Calculated properties

| compound | space group | method | V/N [Å^3/atom] |
|---|---|---|---|
| IrRhCo2 | R-3m | DFT (PBEsol) | 12 |
| orthorhombic SnSrTi2O6 | Amm2 | DFT (PBE) | 13 |